First-principles data

HSE06 ΔSCF on r2SCAN geometries gives the H(i)–C(O) complex in ordered Hf0.5Zr0.5O2 [Pc, no. 7] (polar orthorhombic phase, Hf and Zr in alternate (001) planes, charge +1, on the O site with 2 Zr at 2.04 to 2.16 Å and 1 Hf at 2.13 Å, atom: Zr with 6 O at 2.03 to 2.27 Å and 1 C at 2.12 Å, 2.1 Å from the defect) (remark: such values missed their lab check, which had only other elements) a ΔE_B(Zr 3d) relative to the perfect crystal of -0.86 eV.
r2SCAN ΔSCF gives the O(i)–Ge(Zr) complex in monoclinic ZrO2 [P21/c, no. 14] (charge 0, on the O site with 4 Zr at 2.15 to 2.27 Å, atom: Zr with 8 O at 2.03 to 2.66 Å, 2.7 Å from the defect) (remark: such values missed their lab check, which had only other elements) a ΔE_B(Zr 3d) relative to the perfect crystal of -0.15 eV, an initial-state contribution to the Zr 3d core-level shift relative to the perfect crystal of -0.15 eV and a ΔE_B(Zr 3d) due to final-state effects (vs. the pristine host) of 0.00 eV.
HSE06 ΔSCF predicts that a Zr atom (bonded to 6 O at 2.05 to 2.46 Å; 2.1 Å from the defect's centre; 3.6 Å into the orthorhombic Hf0.5Zr0.5O2 from the interface) at an O vacancy (charge -2; 1.8 Å into the orthorhombic Hf0.5Zr0.5O2 from the interface) in a stack of (100)-oriented orthorhombic Hf0.5Zr0.5O2 on amorphous SiO2 (remark: atoms' shifts narrowly missed their lab check; one small model of the interface; the alloy is an ordered stand-in) has a core-level Zr 3d binding-energy shift (relative to the mean line inside the orthorhombic Hf0.5Zr0.5O2 without the defect) of -2.76 eV.
r2SCAN ΔSCF on HSE06 geometries predicts that a Zr atom (bonded to 7 O at 2.08 to 2.40 Å; 6.0 Å into the amorphous ZrO2 from the interface) in a stack of a-ZrO2/a-Al2O3 stack (remark: atoms' shifts narrowly missed their lab check; one small model of the interface) has a Zr 3d core-level shift with respect to the mean binding energy in the a-ZrO2 interior of -0.05 eV.